Within ωB97M-V/SMD//B3LYP-D4 with no outer waters, aqueous-phase [ReO₃(H₃SiO₄)(H₂O)₂] (distorted octahedral, singlet, ligand bound by 1 O, protonated at O ×3; ligand, in any protonation state: silicate) is found to have a WBI(Re–O_ligand) of 0.55, a lowest Re–oxo Wiberg bond index of 1.48, a Re–O(oxo) Wiberg bond order (max.) of 1.56, a minimum Re–water Wiberg bond order of 0.20 and a highest Wiberg bond index (WBI) between Re and a coordinated water molecule of 0.21.